Calculated properties

[PBEsol] Zr5In3 (Cmmm), Mg substituting for In (next to 4 In and 8 Zr), 8.33% Mg: D(E) averaged from about 0.4 eV below to about 0.4 eV above EF = 0.918 states/eV per atom
[mBEEF] Fe₆Co₃PtNi₂ intermetallic (No. 123), Pd at the Ni position, dopant: Pd, 25%: D(E) averaged from about 0.4 eV below to about 0.4 eV above EF = 0.642 states/eV per atom, spin polarization near the Fermi level = -58.40 %, total spin moment ms of the cell = 49.04 μB, maximum site-projected spin moment = 3.036 μB
[rVV10] Pt₂CuAl intermetallic (No. 123), Li at the Al position, dopant: Li, 25%: D(E) averaged from about 0.4 eV below to about 0.4 eV above EF = 0.389 states/eV per atom
[r2SCAN] La2Ir3RhSi4 (C222): D(E) averaged from about 0.4 eV below to about 0.4 eV above EF = 0.382 states/eV per atom
[mBEEF] titanium tantalum carbide Ti₅Ta₃C₄ (No. 8), neutral Ta vacancy (site 1 of 3), calculated in a cell of 24 atoms: D(E) averaged from about 0.4 eV below to about 0.4 eV above EF = 0.557 states/eV per atom
[HSE06] MgIr₃ intermetallic (No. 139), neutral Ir vacancy (site 1 of 2), calculated in a cell of 32 atoms: D(E) averaged from about 0.4 eV below to about 0.4 eV above EF = 0.584 states/eV per atom
[LDA] Pt₂Co₅Al₇ intermetallic (No. 10): D(E) averaged from about 0.4 eV below to about 0.4 eV above EF = 0.530 states/eV per atom, spin polarization near the Fermi level = 11.07 %, maximum site-projected spin moment = 0.503 μB
[PBEsol+SOC] Co₂Pt intermetallic (No. 62): D(E) averaged from about 0.4 eV below to about 0.4 eV above EF = 1.150 states/eV per atom, maximum site-projected spin moment = 1.777 μB, largest orbital moment magnitude on any atom = 0.082 μB
[rVV10] Bi2 Cu2 In1 O4 Se2 (No. 139), Ge at the In position, site fraction 1/4: D(E) averaged from about 0.4 eV below to about 0.4 eV above EF = 0.252 states/eV per atom
[HSE06] WCr₄Al intermetallic (No. 216), Co at the Cr position, site fraction 1/16: D(E) averaged from about 0.4 eV below to about 0.4 eV above EF = 0.499 states/eV per atom
[HSE06] HfZrGa₂ intermetallic (No. 5), neutral Ga vacancy (next to 2 Ga, 2 Hf and 5 Zr), calculated in a cell of 32 atoms: D(E) averaged from about 0.4 eV below to about 0.4 eV above EF = 0.481 states/eV per atom
[r2SCAN+SOC] Au₅Ag₆In₃ intermetallic (No. 156), Sn at the In position (site 3 of 3), dopant: Sn, 16.7%: D(E) averaged from about 0.4 eV below to about 0.4 eV above EF = 0.287 states/eV per atom